Calculated properties

With DD-r²SCAN, we obtain for a vanadium substitutional on Si in 4H-silicon carbide (at the k site of Si, total magnetic moment 1 μ_B for q = 0 and 2 μ_B for q = -1) a generalised configuration coordinate offset ΔQ between the 0 and -1 charge states of 0.61 amu^½ Å and a maximum atomic displacement between charge states 0 and -1 of 0.07 Å.
With RPBE//rev-vdW-DF2, we obtain for the reaction Ru(CH2CHCHCH2)* + O* → Ru* + CH2CHCHCH2O* on Ru(10-15) (remark: this method puts whole depositions too far uphill) an energy change of the surface reaction, each species adsorbed on its own of 0.91 eV.
Calculations on ZrO2:Ti (Pca2₁, Ti on 6.25% of cation sites) ((001)-oriented film at -1% biaxial strain, single Zr30Ti2O64 special quasirandom structure, lowest unconstrained polarization-switching path found for 32 formula units) with GGA-PBEsol (remark: not checked against measurements; the path passes a structure below both polar states) yield an energy barrier for polarization reversal of 28.8 meV per formula unit.
With ωB97M-V//ωB97X-D3(BJ), we obtain for the gas-phase dissociation TaF4(OH)⁺ → TaF3(OH) + F⁺ (remark: not checked against measurements) a ΔE_diss(0 K) of 11.90 eV.
With r²SCAN, we obtain for Ir (iridium) in Fm-3m (compression ∥ [111], all other σij = 0) an effective elastic modulus of the slowest sound wave at a compressive strain of 8% of 143.3 GPa.
With r²SCAN+rVV10, we obtain for NF3 bound to hydroxylated α-Al2O3(0001), areal density of bridging OH 15.3/nm² (0.73 intact molecules per nm²) a min. nonbonded d(N···H), N in adsorbate, H in surface of 2.44 Å and a largest Δr(F–N) upon adsorption of 0.006 Å.
With HSE06//r²SCAN+rVV10, we obtain for the removal of one surface atom as SiCl4(g) on H-terminated Si(111) (one H per top Si atom) with 5.2 H per nm² replaced by Cl (1.15 nm² supercell) (remark: not checked against measurements; an upper bound) a removal energy of the most easily removed site found, with surface species providing any ligands of 6.33 eV.
Calculations on the gas-phase reaction SnMe3(OMe) → SnMe3 + OMe with a collision-limit estimate on CCSD(T)//PBE0-D3(BJ) (remark: not checked against measurements) yield a log₁₀ of the upper-bound high-pressure-limit rate coefficient in s⁻¹ at 200 °C of -20.3, a log₁₀ of the upper-bound high-pressure-limit rate coefficient in s⁻¹ at 300 °C of -13.5 and a log₁₀ of the upper-bound high-pressure-limit rate coefficient in s⁻¹ at 400 °C of -8.8.
Calculations on a C atom (bonded to 3 H and C) of intact adsorbed EtCOOH on adsorbate-free Cu(111) (θ = 1.14 nm⁻²) with r²SCAN on r²SCAN+rVV10 geometries (remark: the hole is probably overscreened in this small cell; a charge-transfer final state, so the main line may lie higher) yield a q_Bader(C) with the core hole (hole charge included) of -1.15 e and an extra electrons in the adsorbate's Bader volumes with the core hole relative to the ground state (overestimate of charge transfer) of 0.49.
Calculations on the O-site N dopant in amorphous InGaZnO (In/Ga/Zn = 1/1/2) (nearest neighbors of the original O atom: Ga (1.90 Å), Zn (2.08 Å), In (2.09 Å), Zn (2.25 Å), EF = EC, vs. ½N2 and ½O2) with HSE (remark: a learned potential made the glass; not checked against measurements, and a related check on crystals missed; one site in one model) yield a formation energy of the defect in the +1 charge state of 6.10 eV and a formation energy of the defect in the -1 charge state of 3.10 eV.
With GGA-PBEsol, we obtain for SiO2 (silica) in P3121 (α-quartz structure, uniaxial tension along [10-10], all other stress components relaxed) (remark: past the peak, where the crystal may have given way) a true stress at 42.5% elongation of 65.1 GPa.
With RPBE//rev-vdW-DF2, we obtain for AlH(CH3) adsorbed on Al-terminated γ-TiAl(110) (remark: the same calculation in rev-vdW-DF2 missed its lab check) an E_f relative to Al(s) and CH4(g) of 0.02 eV.
Calculations on the gas-phase reaction Cr(CO)5(py) → Cr(CO)4(py) + CO (py: pyridine) with r²SCAN-D4//PBE0-D3(BJ) (remark: this method missed its lab check) yield a bond dissociation enthalpy, ΔH_298 of 167.3 kJ mol⁻¹.
Calculations on W_{Al} in YAl3N4 in Cm (atomically ordered alloy, substitution at the 2a Wyckoff site, 4 neighbouring N atoms, average site–N distance 1.96 Å) with r²SCAN (remark: this charge state isn't settled) yield a nearest-neighbor W-N distance (charge state +1) of 1.96 Å and a distance of the W atom from the lattice site, charge +1 of 0.15 Å.
With GGA-PBEsol, we obtain for In_{Nb} in Nb (niobium) in Im-3m (remark: this method makes the host too soft in shear; this method missed its lab check) a formation energy change ΔE_form for a -1.5% hydrostatic change in cell volume of 49 meV, a formation energy change ΔE_form for a +1.5% hydrostatic change in cell volume of -50 meV, a change in defect formation energy at -2% biaxial strain in the (110) plane of 52 meV, a change in defect formation energy at +2% biaxial strain in the (110) plane of 5 meV, a ΔE^f (σ ∥ [100], ε = -1%) of 9 meV and a ΔE^f (σ ∥ [100], ε = +1%) of -11 meV.
With r²SCAN molecular dynamics, we obtain for one impact of a neutral 15 eV Ar atom on clean (110) surface of molybdenum (at normal incidence, aiming point 0.1 Å from the highest Mo atom, line of incidence 0.10 Å from surface Mo and 1.47 Å from Mo at a depth of 2.1 Å, substrate at 0 K) (remark: not checked against measurements; one trajectory, not a mean) a number of slab bonds that remain broken of 0.00.
With r²SCAN, we obtain for an O atom (bonded to 1 In and 2 Zn; 3.63 Å from the defect) at interstitial H (charge +1; as a hydroxyl; nearest metals In at 2.6 Å, Zn at 2.7 Å, In at 2.8 Å, Ga at 3.0 Å and In at 3.1 Å) in a-InGaZnO4 (low density, 5.53 g/cc) (remark: such values missed their lab check; a learned potential made the glass; the sign means little, as η is near 1) a ¹⁷O NMR quadrupolar coupling parameter C_Q of -5.11 MHz and a quadrupole asymmetry parameter η of 0.96.
With ωB97M-V/SMD//B3LYP-D4, we obtain for the second intermediate in the aqueous cleavage of the Si-O bond of Si(CH3)(OH)2-OSiH3 (a cluster model of a low-k organosilicate) by HF with HCl (3 further explicit waters, etchant at 1 mol/L, its parts already together, associative path; at this point: adduct) a Wiberg index of the scissile Si–O bond to the leaving group of 0.36, an IAO atomic charge at the Si centre of 1.85 e, a q_IAO(leaving O) of -0.86 e and a Wiberg bond index (WBI) for the new Si-F bond of 0.53.
Calculations on interstitial O at the asymmetric 52.2° grain boundary (3 -4 0)/(2 -11 10) (Σ75) in fcc Rh (site ranked 52 of 164 from the most stable by a learned potential, 0.92 solute atoms per nm²) with r²SCAN + Landauer transport (remark: this method missed its lab check on pure metals' clean boundaries; the solute changed the boundary's structure) yield an excess specific resistance relative to the clean boundary of 0.002 fΩ m², a RA product of 0.416 fΩ m², a mean reflection coefficient for electrons arriving from the (3 -4 0) grain of 49.5 %, a mean reflection coefficient for electrons arriving from the (2 -11 10) grain of 48.9 % and a specific Landauer conductance (per unit area) of 1.183 ×10¹⁵ S/m².
With rev-vdW-DF2, we obtain for pseudomorphic Nb on Ag(100) (remark: the same calculation in r2SCAN+rVV10 missed its lab check on wetting; a layer relaxed to another structure in this method) an energy cost per atom of growing monolayer 2 from strain-free bulk metal of -0.27 eV and an energy cost per atom of growing monolayer 3 from strain-free bulk metal of 0.30 eV.
Calculations on a surface N atom (bonded to 2 H and Si; accepting an H bond from N, donating an H bond to N; 1.0 Å below the surface's top heavy atom; one of 5 alike) of amorphous Si3N4 slab terminated by NH2 (4.3 nm⁻²) and NH (4.3 nm⁻²) with HSE06 ΔSCF on r²SCAN+rVV10 geometries (remark: its lab check passed, but had no case like this; one small patch, and a learned potential made the glass; the surface is metastable, as it has a lower form) yield a N 1s binding energy (referenced to the vacuum level, calibrated to one measured line) of 402.51 eV and a ΔEB(N 1s) relative to the substrate line of 1.44 eV.
Calculations on V_Al on the Al–Zr-terminated L1_2 Al3Zr(100) surface (most stable bulk-truncated termination) with r²SCAN + transition-state theory with r²SCAN vibrations (remark: this method missed its lab check on pure metals' adatoms; may include the magnetism of the slab's underside; uses lower magnetic states in which it wasn't relaxed) yield a base-10 logarithm of the defect diffusion coefficient (cm²/s) at 300 °C of -24.5, a log₁₀ δD (surface mass transport, cm³/s, 100 °C, stoichiometric) of -66.7, a log₁₀ δD (surface mass transport, cm³/s, 300 °C, stoichiometric) of -46.5 and a log₁₀ δD (surface mass transport, cm³/s, 400 °C, stoichiometric) of -40.9.
With transition-state theory on RPBE//r²SCAN+rVV10, we obtain for the reaction Sb (adatom) + Ge (top layer) → Sb (top layer) + Ge (adatom) (an adatom's exchange into the top layer) on 2×1 reconstruction of the clean Ge(001) surface (2.56 nm² supercell) (remark: not checked against measurements) a decadic logarithm of the kinetic constant for passing over the barrier, k in s⁻¹, at 300 °C of 6.6, a decadic logarithm of the kinetic constant for passing over the barrier, k in s⁻¹, at 400 °C of 7.5 and a decadic logarithm of the kinetic constant for passing over the barrier, k in s⁻¹, at 500 °C of 8.2.
With r²SCAN, we obtain for Ga/Ta co-substituted Pca2₁ Hf0.5Zr0.5O2 (Ga on 3.12% of cation sites, Ta on 3.12% of cation sites) (zero stress, single Hf15Zr15GaTaO64 SQS, homogeneous polarization switching via the tetragonal phase) (remark: not checked against measurements) an energy barrier for polarization reversal of 43.8 meV per formula unit, an energy difference between the reversed and initial states at fixed dopant positions of 0.6 meV per formula unit and a switched charge density along c divided by two (Ps) of 49.6 μC/cm².